Task: estimate the LDA result for AsGe₂S₅V (space group P3m1).
Answer: net magnetic moment 0.22 μB per atom